DFT results

## surface reaction SiHI3_ads → SiI3_ads + H_ads on NiSi(111), Ni/Si termination
RPBE//rev-vdW-DF2 results
remark: not checked against measurements
energy of reaction with all species adsorbed separately: -1.31 eV

## CH3NC(CH3)N* + O* → CH3C(N)NCH2* + OH* step on the (111) surface of Cu
RPBE//rev-vdW-DF2 results
remark: not checked against measurements
energy of reaction with all species adsorbed separately: 0.33 eV

## TiO2 (amorphous, 4.1 OH/nm²) with the adsorbate from Ru(dmbd)(CO)3 → Ru(dmbd)(CO)2* + CO, reaction Ru(dmbd)(CO)2* + H2 → Ru(dmbd)(CO)(H2)* + CO, 1.46 nm² periodic slab model
optB88-vdW//r2SCAN+rVV10 results
remark: not checked against measurements; one patch of a glass that a learned potential made
reaction energy to the adsorbed products, relative to the separated reactants: 1.27 eV
ΔE, separated reactants → separated products: 1.46 eV
reaction energy for desorption of the gaseous product: 0.19 eV

## clean W(110), reaction [C5H4N]* + HfCp2Me2 → Me* + [C5H4N]Hf(C5H5)2Me* (HfCp2Me2 = bis(cyclopentadienyl)dimethylhafnium) at a full inhibitor layer of pyridine (bound by pyridine → C5H4N* + ½ H2; 4.7 per nm²), 1.48 nm² periodic slab model
rev-vdW-DF2//r2SCAN+rVV10 results
remark: not checked against measurements
reaction energy to the adsorbed products, relative to the separated reactants: 1.63 eV

## reaction Mo(N(CH3)2)2(NH2)* → Mo(HN(CH3)2)(N(CH3)2)(NH)* on Mo/N-terminated β-Mo2N(001)
r2SCAN+rVV10//rev-vdW-DF2 results
remark: this method puts whole depositions too far uphill
energy of reaction with all species adsorbed separately: 0.12 eV

## a-SiO2 with a surface OH coverage of 4.1 per nm², reaction [CHO2]* + HfCp(NMe2)3 → NMe2* + [CHO2]Hf(C5H5)(NMe2)2 (HfCp(NMe2)3 = (cyclopentadienyl)tris(dimethylamido)hafnium) at a full inhibitor layer of HCOOH (bound by HCOOH + OH* → CHO2* + H2O; 4.1 per nm²), less one molecule per cell,, 1.45 nm² periodic slab model
rev-vdW-DF2//r2SCAN+rVV10 results
remark: not checked against measurements; one patch of a glass that a learned potential made; the slab has a lower form
reaction energy to the adsorbed products, relative to the separated reactants: -0.50 eV

## clean Ti(0001), etch step CCl4(g) → CCl (on 4 Ti) + 3 Cl (each on 3 Ti) (CCl4 breaking its C-Cl bond), in-plane supercell area: 1.19 nm2
rev-vdW-DF2//r2SCAN+rVV10 results
remark: not checked against measurements; its electronic state is in doubt; r2SCAN+rVV10's magnetism here may be an artefact
E(product) − E(separated reactants): -11.36 eV

## a-Si3N4 with 4.3 NH2/nm² and 4.3 NH/nm², reaction [C2H3O2]* + MoO2Br2 → Br* + [C2H3O2]MoO2Br at a full inhibitor layer of acetic acid (bound by AcOH + NH2* → C2H3O2* + NH3; 4.3 per nm²), 1.16 nm² periodic slab model
r2SCAN+rVV10 results
remark: not checked against measurements; its edge-sharing tetrahedra may be unusually reactive; one patch of a glass that a learned potential made; the slab has a lower form
reaction energy to the adsorbed products, relative to the separated reactants: 0.05 eV

## the reaction C2H2* → CHC* + H* on Al-terminated γ-TiAl(110)
r2SCAN+rVV10//rev-vdW-DF2 results
remark: not checked against measurements; the slab's lower magnetic state isn't used
energy of reaction with all species adsorbed separately: -0.37 eV

## loss of one H atom from adsorbed Mo(CH2CHCHCH2) to the Mo(110) surface, leaving Mo(CH2CHCCH2)* and H*
r2SCAN+rVV10//rev-vdW-DF2 results
remark: this method puts whole depositions too far uphill; a bond is so stretched that an adsorbate may be little more than its pieces
energy of reaction with all species adsorbed separately: -0.20 eV

## surface reaction CHCHCHCHC* → CHCHCHC* + CH* on the Si termination of TiSi(210) indexed with b < c < a
r2SCAN+rVV10//rev-vdW-DF2 results
remark: not checked against measurements
energy of reaction with all species adsorbed separately: -0.05 eV

## surface step SiH2Cl2(ads) → SiH2Cl(ads) + Cl(ads) on CsCl-structured RuSi(110) with mixed Ru/Si termination
optB88-vdW//rev-vdW-DF2 results
remark: not checked against measurements
energy of reaction with all species adsorbed separately: 0.24 eV

## Co/Si-terminated CoSi(100): SiH3OC(CH3)(CHC(CH3)(O))* -> SiH2OC(CH3)(CHC(CH3)(O))* + H*
rev-vdW-DF2 results
remark: not checked against measurements; a lower, chelated state may have been missed
energy of reaction with all species adsorbed separately: -0.45 eV

## reaction Co(tmeda)* → Co(CH3N(CH2)CH2CH2N(CH3)CH3)* + H* on Al/Co-terminated CoAl(110), tmeda: tetramethylethylenediamine
RPBE//rev-vdW-DF2 results
remark: this method puts whole depositions too far uphill; may include the slab's own magnetism
energy of reaction with all species adsorbed separately: 0.40 eV

## step TaCl2* + H* → TaCl* + HCl* on Al3Ta(110) with Al termination
optB88-vdW//rev-vdW-DF2 results
remark: this method puts whole depositions too far uphill
energy of reaction with all species adsorbed separately: 1.73 eV

## surface reaction SiHF3_ads → SiF3_ads + H_ads on tetragonal MoSi2(110) terminated by both Mo and Si atoms
r2SCAN+rVV10//rev-vdW-DF2 results
remark: not checked against measurements
energy of reaction with all species adsorbed separately: -0.03 eV

## elementary step CHC* → CH* + C* on Mo3Si(110) with Si termination
r2SCAN+rVV10//rev-vdW-DF2 results
remark: not checked against measurements
energy of reaction with all species adsorbed separately: 0.97 eV

## H-precovered Si0.75Ge0.25(001)-(2×1), reaction site excepted, under −1.0% epitaxial strain to match Si, reaction Cl* + H* → HCl(g) (recombinative desorption) at the two atoms of one dimer (Ge-Cl and Ge-H), 2.36 nm² simulation cell
ωB97M-V//r2SCAN+rVV10 results
remark: not checked against measurements; one random arrangement of the alloy
reaction energy to the separated products: 2.26 eV
ΔE_rxn (adsorbed products, before desorption): 1.93 eV
energy cost of desorbing the gaseous product from the surface: 0.33 eV

## the reaction Al(MeCp)Cl* → AlCl* + (MeCp)* on Al/Sc-terminated Al3Sc(111)
RPBE//rev-vdW-DF2 results
remark: this method puts whole depositions too far uphill
energy of reaction with all species adsorbed separately: -0.58 eV

## the reaction Ni(CH2CHCH2)(CH2CHCH)* → Ni(CH2CHCH2)* + CH2CHCH* on Ni-terminated δ-Ni2Si(100) (axes b < a < c)
rev-vdW-DF2 results
remark: this method puts whole depositions too far uphill
energy of reaction with all species adsorbed separately: 0.01 eV

## amorphous Si2N2O surface model with NH2, OH and NH groups at respective areal densities of 1.7, 3.4 and 3.4 nm⁻², reaction O-H* + SiHCl3 → O-SiHCl2* + HCl, 1.18 nm² periodic slab model
ωB97M-V//r2SCAN+rVV10 results
remark: not checked against measurements; its edge-sharing tetrahedra may be unusually reactive; one patch of a glass that a learned potential made; the slab has a lower form
ΔE, separated reactants → separated products: -0.62 eV

## transfer of the cyclic CH2CHCHCHCHCH ligand from adsorbed Ru(cyclo[CH2CHCHCHCHCH])(C6H6) to the Ru(0001) surface, giving Ru(C6H6)* and cyclo[CH2CHCHCHCHCH]*
RPBE//rev-vdW-DF2 results
remark: this method puts whole depositions too far uphill
energy of reaction with all species adsorbed separately: -1.38 eV

## the reaction BH2N(C(CH3)(NCH(CH3)2))(CH(CH3)2)* → iPr-amd* + BH2* on Co(0001), iPr-amd: N,N'-diisopropylacetamidinate
optB88-vdW//rev-vdW-DF2 results
remark: not checked against measurements
energy of reaction with all species adsorbed separately: 0.70 eV

## the reaction Rh(CH3C(O)CC(CH3)O)(acac)2* → Rh(acac)2* + CH3C(O)CC(CH3)O* on Al/Rh-terminated RhAl(110), acac: acetylacetonate
RPBE//rev-vdW-DF2 results
remark: this method puts whole depositions too far uphill; the surface itself rearranges; close to its periodic image, so may depend on the cell's size
energy of reaction with all species adsorbed separately: -0.32 eV

## a-Al2O3 with a surface OH coverage of 7.2 per nm², reaction OH* + BuPO3H2 → O2P(OH)Bu* + H2O (BuPO3H2 = butylphosphonic acid), 1.11 nm² periodic slab model
HSE06-D3(BJ)//r2SCAN+rVV10 results
remark: not checked against measurements; one patch of a glass that a learned potential made; the path is probably at a poor site; the slab has a lower form
energy of the separated products relative to the separated reactants, with surface annealing: -1.30 eV

## non-crystalline SiC hydrogenated to 42 at.% H (cell formula Si40C44H60), reaction Si-Si + H2 → Si-H + H-Si of one molecule with one Si-Si bond, reaction at one typical bond 2.41 Å long, with 3 C and 1 Si around the attacked silicon and 3 C and 1 Si around the outgoing one, whose remaining bonds lie 100°, 104° and 118° from the reacting bond
rev-vdW-DF2 on r2SCAN+rVV10 geometries results
remark: the same calculation in r2SCAN+rVV10 missed its lab check on reaction energies; the glass is a bond-switching model
reaction energy ΔE referenced to the isolated molecule and the bare glass, negative if favorable: 0.33 eV

## oxygen transfer from adsorbed HCO to the N-terminated ε-TaN(10-11) surface to form adsorbed CH
RPBE//rev-vdW-DF2 results
remark: not checked against measurements
energy of reaction with all species adsorbed separately: -1.53 eV

## organosilicate glass (SiCOH) with one methyl group to three Si (modelled as Si30C10O55H30), reaction Si-O + NH3 → Si-NH2 + H-O of one molecule with one Si-O bond, lowest found in a search over such bonds
rev-vdW-DF2 on r2SCAN+rVV10 geometries results
remark: the same calculation in r2SCAN+rVV10 missed its lab check on reaction energies; the glass is a bond-switching model
reaction energy ΔE referenced to the isolated molecule and the bare glass, negative if favorable: -0.20 eV

## otherwise H-covered Si(001)-2×1, reaction B2H6(g) → BH3* + BH3(g) (dissociative adsorption; one BH3 stays on the Si atom) at the two atoms of one dimer (bare Si and bare Sb), 2.36 nm² cell
rev-vdW-DF2//r2SCAN+rVV10 results
remark: not checked against measurements; other bonds change too; the surface rearranged as it relaxed
energy of reaction between isolated reactants and isolated products: 1.07 eV

## C2H4* + O* → CH2CH* + OH* step on the (111) surface of Rh
RPBE//rev-vdW-DF2 results
remark: not checked against measurements
energy of reaction with all species adsorbed separately: 0.42 eV

## dissociation of adsorbed C2H4 into 2 adsorbed CH2 on the Si-terminated CoSi2(111) surface
optB88-vdW//rev-vdW-DF2 results
remark: not checked against measurements
energy of reaction with all species adsorbed separately: -0.08 eV

## the reaction CH3CCH* → CH2CCH* + H* on Si-terminated IrSi(011) (axes b < a < c)
rev-vdW-DF2 results
remark: not checked against measurements
energy of reaction with all species adsorbed separately: 0.43 eV